Simulation summary

crystal & system & method & remark & ruthenium 3d5/2 core-electron binding energy shift (ΔCEBE) from the same level in the substrate [eV] \\
\hline
clean RuAl(110) surface & surface Ru atom (bonded to 6 Al and 4 Ru, and to Si and Cl of the adsorbate; 0.2 Å above the adsorbate-free surface's top heavy atom; one of 2 alike) beside reacted SiMeCl3 (split into CH3Si (on Al and Ru) and 3 × Cl (on Al and Ru)), coverage 1.00 per nm² & RPBE ΔSCF on r²SCAN+rVV10 geometries & its lab check passed, but had no case like this; other products may be lower & 0.42 \\